Computed values

Within vdW-DF-cx, a Cl dopant on a Br site (Cl_Br) (next to 6 K) in CsK2Br3 (space group P-3m1) (1 in every 12 substituted) (remark: doubtful: it includes the strain energy of another functional's geometry) is found to have a ΔE_sub of -0.2 eV.

The (101) surface of Hf4FeSi (space group P4/mcc) (8.2 Å thick) was studied in PBEsol, where its N(E) within ~0.2 eV of EF equals 1.141 states/eV per atom.

Pd substituting for Al (site 2 of 3) in Al4CO4 (space group Cmc21) (1 in 24) was studied in HSE06, where its a-axis lattice constant equals 5.759 Å, its unit-cell edge length b equals 8.589 Å, its length of lattice vector c equals 9.182 Å, its mean dopant–neighbour distance over the 4 closest atoms equals 2.061 Å and its change in cell volume per atom equals 1.826 %.

Within SOGGA, Sr4AuGa (space group P4/mmm) is found to have a N(E) within ~0.2 eV of EF of 0.918 states/eV per atom.